| Crystal | System | Method | Mean length of the stretching bonds [Å] |
|---|---|---|---|
| α-cristobalite SiO2(101) with 4.9 single silanols per nm² | band of the O-H stretch of OH bonded to Hf and Si (one mode per cell) at the reacting site before the step Hf-O-H* + ZrCl4 → Hf-O-ZrCl3* + HCl (earlier: HfCl4 binds at O-H and loses Cl as HCl, then H2O replaces the grafted group's Cl with OH, releasing HCl (three times)), 1.6 nm² cell | GGA-PBEsol | 0.982 |
| H-saturated Si(100)-2×1 (two H per dimer, one on each Si) | band of the Si-H stretch of SiH bonded to three Si (2 modes per cell) at the reacting site before the step Si-H* + MoO2Cl2 → Si-MoO2Cl* + HCl, 1.2 nm² surface cell | GGA-PBEsol | 1.506 |